Simulation summary

dissociation of adsorbed H2O into adsorbed OH and H on CH2CHCH2-precovered Rh(211) (2.8 CH2CHCH2 per nm²), 1.07 nm² surface supercell by rev-vdW-DF2 -> oxygen-hydrogen distance in the activated complex (bond being broken) 1.58 Å, abs(ν_imag) at the TS, rigid slab 459 cm^-1, Q_ads^TS (Bader, net) -0.31 e, ZPVE correction to the forward barrier height -0.18 eV
formation of CH3CH(CH3)O* and H* from CH3CH(CH3)OH* on the Ru(0001) slab with Cp preadsorbed at a surface density of 1.9 nm⁻², 1.59 nm² surface supercell by rev-vdW-DF2 -> oxygen-hydrogen distance in the activated complex (bond being broken) 1.41 Å, abs(ν_imag) at the TS, rigid slab 1173 cm^-1, Q_ads^TS (Bader, net) -0.40 e, ZPVE correction to the forward barrier height -0.23 eV